r2SCAN gives In6Ni4Y [I-42m, #121] a formation energy from the elements of -0.34 eV atom⁻¹.